Simulation summary

With DFT-r2SCAN, we obtain for CsCl-type IrAl(110) with 15.8 O/nm² at its interface with another CsCl-type IrAl(110) (listed from the bottom up, close-packed rows parallel) (remark: an idealized interface; a lower structure may exist) a mean Bader charge of the interlayer's O atoms of -1.76 e, a shortest O-Al distance of 1.72 Å and a shortest O-Ir distance of 3.14 Å.